Crystal	Symmetry	Method	Average distance from P to its 4 nearest neighbors [Å]
Al4 As8 In6 P1 Sb1	P1	DFT (PBEsol)	2.458